Computed values

GGA-PBEsol run on substitutional C_O in the a-SiO2-based stack between Mo(110) electrodes, O excess 1.8 nm⁻², interface 1, 1.4 Å from the electrode's outermost plane, site bonded to 2 Mo and 1 Si, 8.9×10¹³ /cm² (remark: one site in one model) finished: number of Bader electrons that the electrode gains from the defect = -0.33, Bader charge of the C atom = -1.71 e
HSE06 on r2SCAN geometries run on silica (SiO2) (P3_121), low-quartz structure, uniaxial strain ⊥ (10-10), laterally clamped (remark: not checked against measurements) finished: ideal strength in uniaxial strain (estimated at r2SCAN's peak strain) = 54.8 GPa
r2SCAN ΔSCF on r2SCAN+rVV10 geometries run on bare RuAl (110) substrate, Ru atom (bonded to 10 C) of intact adsorbed RuCp2, adsorbate coverage of 1.00 per nm² (remark: its lab check passed, but had no case like this; at best metastable, as a reacted form is lower; less sure for a transition metal in a compound) finished: initial-state part of the Ru 3d5/2 shift (relative to the substrate's own line) = 0.78 eV
r2SCAN on r2SCAN+rVV10 geometries run on monoclinic HfO2(001) hydroxylated to 7.6 bridged OH groups/nm², surface O atom (bonded to 2 Hf, and to Hf of the adsorbate; 0.2 Å below the adsorbate-free surface's top heavy atom) beside the adsorbed product of the step O-Hf(NEtMe)3* + H2O → O-Hf(NEtMe)2(OH)* + HNEtMe (earlier: Hf(NEtMe)4 binds at O-H and loses NEtMe as HNEtMe), adsorbate coverage of 0.95 per nm² (remark: the product may have lower forms) finished: Bader charge of O (ground state) = -1.30 e, Bader charge of O (with the core hole, counting its charge) = -0.79 e
optB88-vdW//rev-vdW-DF2 run on SiHI(ads) → SiI(ads) + H(ads) on Si-terminated PtSi(011) (axes b < a < c) (remark: the same calculation in rev-vdW-DF2 missed its lab check) finished: activation barrier from the adsorbed reactant = 0.43 eV
RPBE//rev-vdW-DF2 run on the reaction Mo(CO)2* → Mo(CO)* + CO* on Mo(111) (remark: this method puts whole depositions too far uphill) finished: reaction energy (each species adsorbed separately) = 0.05 eV
r2SCAN+rVV10 run on clean Si(001)-2×1, with its top layer of Sb, reaction Ge (adatom) + Sb (top layer) → Ge (top layer) + Sb (adatom) (an adatom's exchange into the top layer), 2.36 nm² cell finished: zero-point correction to the activation barrier = -0.01 eV, zero-point correction to the reaction energy = 0.01 eV
HSE run on an O vacancy holding two H in amorphous InGaZnO4 of low density (5.24 g/cm³) (remark: a learned potential made the glass; not checked against measurements) finished: standard deviation over sites of the lowest single-hop barrier (charge 0, H moves among the metals) = 0.37 eV, standard deviation over sites of the lowest single-hop barrier (charge 0, from two H on metals to one H on metal and a hydroxyl) = 0.34 eV, standard deviation over sites of the lowest single-hop barrier (charge 0, from two H on metals to H2) = 0.30 eV
PBE0-D3(BJ) run on gas-phase reaction SiEt(OMe)3 → SiH(OMe)3 + C2H4 finished: magnitude of the transition state's imaginary frequency = 578 cm-1, C-H distance in the transition state (breaking bond) = 1.747 Å, Si-C distance in the transition state (breaking bond) = 2.183 Å, Si-H distance in the transition state (forming bond) = 1.587 Å
GGA-PBEsol run on ZrO2:Ba (Pca2₁, 9.38% cation-site substitution, 4.69% of O sites vacant for charge balance), σ = 0, Zr29Ba3O61 SQS (one configuration), homogeneous P reversal through Pbcm, O anions traversing the metal planes (remark: the same calculation in r2SCAN+rVV10 missed its lab check; the polar phase is strongly distorted; includes an atom's hop to another site; real films switch at far lower fields) finished: intrinsic coercive field from the path's steepest slope (forward) = 21.1 MV/cm, intrinsic coercive field from the path's steepest slope (backward) = 13.3 MV/cm
RPBE at r2SCAN's lattice run on gallium nitride (GaN), nearest-neighbor Li_Ga–Si_Ga pair, charge -1, Cs symmetry, local vibrational mode: the highest of 5 found about its light atoms, mainly a stretch of N-Si (remark: further local modes may be missing) finished: harmonic wavenumber = 863 cm-1
r2SCAN on r2SCAN+rVV10 geometries run on bare Cu(111) slab, surface Cu atom (bonded to 9 Cu, and to C of the adsorbate; level with the adsorbate-free surface's top heavy atom; one of 3 alike) beside reacted (3-dimethylaminopropyl)dimethylindium (split into C6H15InN (on Cu) and CH3 (on Cu)), adsorbate coverage of 1.14 per nm² (remark: other products may be lower) finished: Bader charge of Cu (ground state) = 0.12 e, Bader charge of Cu (with the core hole, counting its charge) = 0.62 e, range of the initial-state Cu 2p3/2 shifts over the like atoms (highest less lowest) = 0.11 eV
r2SCAN+rVV10 run on bulk tetragonal BaTiO3 (space group P4mm), at zero stress (remark: not checked against measurements) finished: spontaneous polarization normal to (001) = 34.4 μC/cm²
PBEsol ΔSCF on HSE06 geometries run on amorphous InGaZnO4 capped with amorphous SiO2, mean line of the regular O atoms inside the amorphous SiO2 in a stack (remark: one small model of the interface; includes this model's interface dipole) finished: core-level O 1s binding energy (from the valence band maximum of amorphous InGaZnO4, calibrated to one measured line) = 530.57 eV
HISS run on an O vacancy with added NH near the interface of amorphous Al2O3 on bixbyite In2O3(001), 0.1 Å into the amorphous Al2O3 from interface 1 (remark: one site in one model; includes a wider rearrangement of the stack; not checked against measurements) finished: binding energy (positive if bound) relative to a free NH radical (charge +1 before and after) = 3.04 eV, binding energy (positive if bound) relative to a free NH radical (charge 0 before and after) = 4.26 eV, binding energy (positive if bound) relative to a free NH radical (Fermi level at the CBM of bixbyite In2O3) = 4.26 eV
r²SCAN run on an extra Sb atom in amorphous Si2N2O, charge 0, mean over cells' lowest sites (remark: not checked against measurements; a learned potential made the glass; the guest binds to a flaw of the glass in some cells; the glass settled further in some cells) finished: solution energy (against bulk Sb) = 2.59 eV, solution energy (against a free Sb atom) = 0.05 eV